{"compound": "elpasolite Cs₂NaScBr₆", "space_group": "Fm-3m", "method": "G0W0 with the Bethe-Salpeter equation (from r2SCAN)", "computed optical band gap (G0W0-BSE) [eV]": 4.68, "lowest direct exciton energy (G0W0+BSE) [eV]": 4.68, "computed excitonic binding energy entering the optical bandgap [eV]": 1.50}
{"compound": "BaMgAsH", "space_group": "P3m1", "method": "G0W0 with the Wannier-Mott model (from r2SCAN)", "remark": "with the Wannier-Mott model standing in for that equation, estimated for the indirect exciton, with the direct one at 3.25 eV", "computed optical band gap (G0W0-BSE) [eV]": 2.86}
{"compound": "KMg₂InCl₆", "space_group": "Pmn2₁", "method": "G0W0 with the Bethe-Salpeter equation (from r2SCAN)", "computed optical band gap (G0W0-BSE) [eV]": 5.53, "lowest direct exciton energy (G0W0+BSE) [eV]": 5.56, "computed excitonic binding energy entering the optical bandgap [eV]": 0.70}
{"compound": "InAlCl₄", "space_group": "Pnma", "method": "G0W0 with the Bethe-Salpeter equation (from r2SCAN)", "computed optical band gap (G0W0-BSE) [eV]": 5.56, "lowest direct exciton energy (G0W0+BSE) [eV]": 5.62, "computed excitonic binding energy entering the optical bandgap [eV]": 0.95}